Simulation summary

amorphous InGaZnO4, O atom (bonded to 1 In, 1 Ga and 1 Zn; 2.65 Å from the defect) at interstitial H (charge -1; as H on metal; nearest metals Ga at 1.8 Å, In at 2.0 Å, Zn at 2.3 Å, Ga at 2.9 Å and In at 3.2 Å) | r2SCAN (remark: not checked against measurements; a learned potential made the glass; usually not the lowest form at this charge; includes a lasting rearrangement of the glass; without the cell's charged background, about 0.2 eV higher per unit of positive charge; with the core hole its sign may differ) | initial-state O 1s binding-energy shift (relative to its element's mean in the defect-free film): -0.08 eV | initial-state O 1s binding-energy shift (relative to the same atom without the defect): 0.06 eV